Simulation summary

CsCdUBr6 (P312) by r2SCAN+U -> site-projected magnetic moment of U 2.79 μB
Sr<sub>2</sub>Pd<sub>4</sub>Ge<sub>3</sub>Sb (P-4m2, no. 115) by r2SCAN -> occupation n_5s per Sb atom 1.6, occupied Sb 5s band centre relative to E<sub>F</sub> -9.75 eV, occupation n_5p per Sb atom 3.6, occupied Sb 5p band centre relative to E<sub>F</sub> -3.46 eV
Fe<sub>2</sub>AuAl (I4/mmm, no. 139) by r2SCAN -> cell volume per atom 14 Å^3/atom
Y2ScHf3N6 (C2/m) by r2SCAN -> V<sub>zz</sub>(Y) -2.67 ×10²¹ V/m², EFG asymmetry parameter η at the Y site 0.29, V<sub>zz</sub>(Sc) -0.51 ×10²¹ V/m², EFG asymmetry parameter η at the Sc site 0.32, abs(C<sub>Q</sub>) for Sc 2.70 MHz, highest Sc NQR frequency 0.573 MHz
Fe<sub>6</sub>CoIr (P4/mmm, no. 123) by r2SCAN -> λ<sub>dip</sub> (reflectance) 410 nm, reflectance at the dip minimum 49 %
NbPd<sub>9</sub>Bi<sub>2</sub> (P4/mmm, no. 123) by r2SCAN -> resistivity–mean free path product along the worst axis 28.3 ×10⁻¹⁶ Ω m²
HfSiS (P4/nmm) by r2SCAN -> optical absorption per unit volume of a small spherical particle in water between 400 and 700 nm 12 μm²/μm³, optical absorption per unit volume of a small spherical particle in water between 700 and 1350 nm 6.3 μm²/μm³
C<sub>8</sub>H<sub>14</sub>O<sub>12</sub>Zn (P-1, no. 2) by r2SCAN+rVV10 -> elastic constant C<sub>11</sub> 38.2 GPa, elastic constant C<sub>12</sub> 15.4 GPa, elastic constant C<sub>13</sub> 22.7 GPa, elastic constant C<sub>22</sub> 32.1 GPa, elastic constant C<sub>23</sub> 28.7 GPa, elastic constant C<sub>33</sub> 88.7 GPa
Ca<sub>8</sub>Zn<sub>2</sub>Al (Immm, no. 71) by r2SCAN -> optical absorption per unit volume of a small spherical particle in water between 400 and 700 nm 40 μm²/μm³, optical absorption per unit volume of a small spherical particle in water between 700 and 1350 nm 6.2 μm²/μm³
theta-copper dialuminide by r2SCAN -> mean Bader basin volume V<sub>Bader</sub> of Cu 20.5 Å³, mean Bader basin volume V<sub>Bader</sub> of Al 11.3 Å³
Ni6Rh2Zn (C2/m) by r2SCAN -> cell volume per atom 12 Å^3/atom
cubic perovskite cesium calcium bromide by r2SCAN+rVV10 -> conduction-band effective mass 0.44 mₑ
SrLaC<sub>4</sub> (C2/m, no. 12) by r2SCAN -> λ<sub>dip</sub> (reflectance) 530 nm, reflectance at the dip minimum 2 %
Y3MgRu2 (P4/mmm) by r2SCAN -> optical absorption per unit volume of a small spherical particle in water between 400 and 700 nm 20 μm²/μm³, optical absorption per unit volume of a small spherical particle in water between 700 and 1350 nm 6.9 μm²/μm³
ordered In<sub>0.75</sub>Ga<sub>0.25</sub> (Fm-3m, no. 225) by r2SCAN -> optical absorption per unit volume of a small spherical particle in water between 400 and 700 nm 2.4 μm²/μm³, optical absorption per unit volume of a small spherical particle in water between 700 and 1350 nm 0.80 μm²/μm³
VCrFeAl (F-43m, no. 216) by r2SCAN (remark: metallic, and in good metals electrons carry most of the heat) -> B/G 1.56, longitudinal sound velocity 6.97 km s⁻¹, shear wave velocity 4.09 km s⁻¹, mean sound velocity v<sub>m</sub> 4.54 km s⁻¹, Debye temperature (Θ<sub>D</sub>) 583 K, lower limit of lattice thermal conductivity 1.6 W/m·K
LaAu<sub>4</sub>Ga<sub>4</sub> (P4<sub>2</sub>/nmc, no. 137) by r2SCAN -> ω<sub>p</sub> 4.45 eV, square root of the mean-square Fermi velocity 6.20 ×10⁵ m/s, product of resistivity and mean free path 16.4 ×10⁻¹⁶ Ω m², minimum plasma energy ħω_p 3.79 eV, highest plasma frequency ω<sub>p</sub> in any direction 4.75 eV, resistivity × MFP along the best axis 14.2 ×10⁻¹⁶ Ω m²
LaSb<sub>3</sub>O<sub>9</sub> (Cmcm, no. 63) by r2SCAN -> B/G 2.43, longitudinal sound velocity 6.10 km s⁻¹, shear wave velocity 3.15 km s⁻¹, mean sound velocity v<sub>m</sub> 3.52 km s⁻¹, Debye temperature (Θ<sub>D</sub>) 443 K, lower limit of lattice thermal conductivity 1.2 W/m·K
CrI3 (C2/m) by r2SCAN+U+rVV10 -> J<sub>s</sub> 0.25 T; vs expt.: CrI3 (P3112): saturation magnetisation 0.269 T
SnF<sub>4</sub> (tin(IV) fluoride) (I4/mmm, no. 139) by r2SCAN+rVV10 -> mean Bader basin volume V<sub>Bader</sub> of Sn 9.3 Å³, mean Bader basin volume V<sub>Bader</sub> of F 13.5 Å³
Ba<sub>2</sub>Sr<sub>4</sub>As<sub>3</sub>O<sub>2</sub> (I4/mmm, no. 139) by r2SCAN+rVV10 -> occupation n_2p per O atom 5.4, occupied O 2p band centre relative to E<sub>F</sub> -2.23 eV
ThRu<sub>4</sub>B<sub>4</sub> (I4<sub>1</sub>/acd, no. 142) by r2SCAN -> optical absorption per unit volume of a small spherical particle in water between 400 and 700 nm 10 μm²/μm³, optical absorption per unit volume of a small spherical particle in water between 700 and 1350 nm 2.5 μm²/μm³
Ag4Zn4Al (I4/mmm) by r2SCAN -> occupation n_4d per Ag atom 9.8, occupied Ag 4d band centre relative to E<sub>F</sub> -5.65 eV, occupation n_3d per Zn atom 10, occupied Zn 3d band centre relative to E<sub>F</sub> -7.94 eV, occupation n_3p per Al atom 3.0, occupied Al 3p band centre relative to E<sub>F</sub> -3.92 eV
ZnScInO<sub>4</sub> (Imma, no. 74) by r2SCAN -> mean Bader basin volume V<sub>Bader</sub> of Zn 11.5 Å³, mean Bader basin volume V<sub>Bader</sub> of Sc 8.2 Å³, mean Bader basin volume V<sub>Bader</sub> of In 11.3 Å³, mean Bader basin volume V<sub>Bader</sub> of O 13.7 Å³